Simulation summary

## NbS$_{2}$ (niobium disulfide) (P$\bar{6}$m2), 2D sheet, 2-layer-thick film
HSE06+D3(BJ) results
density of states within about 0.2 eV of the Fermi level: 0.750 states/eV per atom

## Al7P4Sb3 (R3)
PBEsol results
theoretical widest gap near the Fermi level: 1.158 eV
theoretical gap between filled and empty levels: 1.158 eV

## PtSiS(1 0 0) slab (Pca2$_{1}$), film 8.6 angstroms in thickness
WC results
electron affinity: 4.8 eV

## Cu$_{6}$Zn(10$\bar{1}$1) slab (R$\bar{3}$), film 4.2 angstroms in thickness
HSE06 results
work function: 4.0 eV

## BaCaGe(1 0 0) slab (Pnma), film 4.2 angstroms in thickness
SOGGA results
ionization energy: 2.3 eV

## SiSb$_{2}$Te$_{4}$ (R$\bar{3}$m)
HSE06 results
theoretical band gap: 0.5 eV

## TiNiGe$_{2}$(1 0 0) slab (P4/nmm), film 3.7 angstroms in thickness
r²SCAN results
work function: 4.6 eV

## Au$_{6}$InSn$_{3}$(1 1 0) slab (Cmc2$_{1}$), film 13.9 angstroms in thickness
optPBE-vdW results
remark: doubtful: it includes the strain energy of another functional's geometry
surface energy: 0.4 J/m2